## RuPdNi2Si8 in P4/mmm, #123
DFT (r2SCAN) results
remark: doubtful
DOS near EF (about ±0.4 eV): 0.232 states/eV per atom

## TiCoNi in Imma, #74
vdW-DF-cx results
magnetic moment per atom: 0.11 Bohr magnetons per atom

## InAl3N3P in Pm, #6
hybrid DFT (HSE06) results
calculated band gap Eg: 0.72 eV

## alpha-silver gallium oxide, uniaxially strained by +1.5% along [1-100]
hybrid DFT (HSE06) results
calculated band gap Eg: 2.04 eV
measured: unstrained AgGaO2 (α, delafossite, R-3m): band gap = 2.38 eV